Computed values

Co diffusion along the Σ13 (320)[001] symmetric tilt grain boundary in fcc Cu by RPBE (remark: the same calculation in r2SCAN missed its lab check) => energy of substitutional Co above the most favourable Co configuration there 0.00 eV, energy difference between the substitutional Co–vacancy pair on Cu sites and the most stable state of Co there 0.17 eV, energy difference between the Co interstitial or interstitialcy and the most stable state of Co there 0.23 eV